DFT results

crystal, case, functional, remark, relative energy (polar phase set to zero) [meV per 5-atom cell]
single layer of In2S3 adopting an α-In2Se3-type lattice, "at +1% biaxial strain, in a form with sixfold metals and the middle anion moved along a lattice vector, on the polar form's lattice", DFT-r2SCAN, not checked against measurements, 48.30